DFT results

We ran SevenNet-l3i5 (machine-learned potential) on HfNb2C3 (space group P-3m1) and found that its bulk elastic modulus is 271 GPa.
When SnPb4S2Te3 (space group Cm) is calculated with r²SCAN, the bulk elastic modulus is 32 GPa.
We ran PBEsol on CuAsS (space group Pmn21) and found that its bulk elastic modulus is 95 GPa.
We ran PBEsol on BaLiCu2 (space group R3m) and found that its bulk elastic modulus is 34 GPa.
We ran PET-OMat-S (machine-learned potential) on Ti2RhNi (space group P4/mmm) and found that its bulk elastic modulus is 169 GPa.
We ran PET-OMat-S (machine-learned potential) on half-Heusler TiIrAs (space group F-43m) and found that its bulk elastic modulus is 160 GPa.
We ran PBEsol on LaYAgZn (space group F-43m) and found that its bulk elastic modulus is 62 GPa.
We ran PBEsol on PtPd2In3 (space group P4/mmm) and found that its bulk elastic modulus is 145 GPa.
When Sc2HfAg (space group P4/mmm) is calculated with HSE06, the bulk elastic modulus is 78 GPa.
When Cs2Li4BiSb (space group Pmm2) is calculated with PBEsol, the bulk elastic modulus is 16 GPa.
When Ag2H6N2IBr (space group Pm) is calculated with PBEsol, the bulk elastic modulus is 10 GPa.
When ordered Mo2.5W0.5Pt (space group C2/m) is calculated with MACE-MPA-0 (machine-learned potential), the bulk elastic modulus is 211 GPa.
When Ta2NbN3 (space group Amm2) is calculated with PBEsol, the bulk elastic modulus is 355 GPa.
We ran PBEsol on Cu3Ir (space group I4/mmm) and found that its bulk elastic modulus is 215 GPa.
We ran PBEsol on AgNi2Ga (space group P4/mmm) and found that its bulk elastic modulus is 173 GPa.
When CsZnAs (space group P-6m2) is calculated with PBEsol, the bulk elastic modulus is 34 GPa.
We ran PBE0+SOC on Cd2ScBiO6 (space group R3) and found that its bulk elastic modulus is 157 GPa.
We ran PBEsol on Cs2AuCuSe2 (space group C2/m) and found that its bulk elastic modulus is 16 GPa.
When SrMg5N2Sb2 (space group I4/mmm) is calculated with N12, the bulk elastic modulus is 73 GPa.
When TaIrGe (space group F-43m) is calculated with SevenNet-l3i5 (machine-learned potential), the bulk elastic modulus is 179 GPa.
We ran Stillinger-Weber (force field) on Cd2HgZnS4 (space group P3m1) and found that its bulk elastic modulus is 74 GPa.
When ordered Sn0.125Si0.875 (space group Pmm2) is calculated with PET-OMAD-S (machine-learned potential), the bulk elastic modulus is 79 GPa.
When TaHfMoRh (space group P4mm) is calculated with PBEsol, the bulk elastic modulus is 215 GPa.
We ran PBEsol on In2GaAl2N5 (space group R3m) and found that its bulk elastic modulus is 166 GPa.
We ran PBEsol on BaSrIn (space group F-43m) and found that its bulk elastic modulus is 19 GPa.
When La2Rh3Ni (space group R-3m) is calculated with PBEsol, the bulk elastic modulus is 146 GPa.
When Na2InBiCl6 (space group R3) is calculated with PBEsol, the bulk elastic modulus is 18 GPa.
When ordered LaIn0.5Ga0.5 (space group P4/mmm) is calculated with PBEsol, the bulk elastic modulus is 56 GPa.
We ran PBEsol on NiPtSi4 (space group P4/mmm) and found that its bulk elastic modulus is 156 GPa.
We ran PET-OMat-S (machine-learned potential) on Rb3AuI2 (space group I4/mmm) and found that its bulk elastic modulus is 8 GPa.
When TiV2C (space group Cmcm) is calculated with PET-OMat-S (machine-learned potential), the bulk elastic modulus is 213 GPa.
When WMo2Pt (space group P4/mmm) is calculated with PET-OMAD-S (machine-learned potential), the bulk elastic modulus is 306 GPa.